BiAlSe (P2₁/m), at 600 K | r2SCAN+rVV10 | cubic-to-harmonic force ratio in percent at classical thermal displacements: 24 | percent of heat-carrying phonon scattering due to four-phonon processes: 16 | Wigner coherence term as a percentage of total κL: 3
UTiNb₂O₁₀ (Fddd) | r2SCAN meta-GGA | high-frequency dielectric constant: 4.99 | phonon contribution to the static permittivity: 32.4 | refractive index n: 2.23 | optical anisotropy Δn: 0.192 | sub-gap reflectivity R: 0.146 | electronic part of the polarisability (αel): 26.0 Å³ per formula unit
D022 Pd₃In | r2SCAN meta-GGA | rms atomic displacement of palladium per Cartesian direction at 298 K: 0.084 Å | rms atomic displacement of indium per Cartesian direction at 298 K: 0.082 Å
Bi2SiO5 (C2/c) | r2SCAN meta-GGA | position of the strongest infrared absorption band: 900 cm⁻¹ | integrated intensity of the strongest infrared absorption band: 1298 km/mol | total infrared intensity: 8677 km/mol | largest ωLO among the polar modes: 985 cm⁻¹
ZnMo₂O₇ (P2₁) | r2SCAN meta-GGA | largest linear electro-optic coefficient: 10.8 pm/V | largest EO figure of merit n³r: 55.5 pm/V | maximum n³r/ε with ε along the applied field: 6.69 pm/V
Ba₃SnP₃ (P2₁/c) | HSE06+SOC | undoped thermopower at 900 K with ∇T along the direction of best electrical conduction: 424 uV/K | undoped Seebeck coefficient along the second-best conducting direction at 900 K: 420 uV/K | intrinsic thermopower along the third most conductive direction at 900 K: -388 uV/K
Y₂VO₄(AsO₄) (I4̄m2), free holes | HSE06+SOC | Seebeck coefficient (1e+18 cm⁻³ doping, 600 K): 816 uV/K | Seebeck coefficient (1e+19 cm⁻³ doping, 600 K): 618 uV/K | Seebeck coefficient (1e+20 cm⁻³ doping, 600 K): 421 uV/K | Seebeck coefficient (1e+21 cm⁻³ doping, 600 K): 235 uV/K
Zr3SnO8 (P-43m), electrons | HSE06+SOC | Seebeck coefficient (1e+18 cm⁻³ doping, 600 K): -771 uV/K | Seebeck coefficient (1e+19 cm⁻³ doping, 600 K): -573 uV/K | Seebeck coefficient (1e+20 cm⁻³ doping, 600 K): -378 uV/K | Seebeck coefficient (1e+21 cm⁻³ doping, 600 K): -201 uV/K